Computed values

According to PBEsol, interstitial N next to a vacancy of Al in Al8Mo3 [C2/m] (vacancy on the 4i Al site whose nearest neighbor is Al at 2.68 Å, cell with β = 101°) (remark: not checked against measurements) has a formation energy relative to that of N's most stable site (extreme Al-rich limit, where a native defect costs no energy) of 2.07 eV, a formation energy relative to that of N's most stable site (extreme Mo-rich limit, where a native defect costs no energy) of 1.12 eV and a formation energy relative to that of N's most stable site (chemical potentials midway between their two extremes) of 1.57 eV.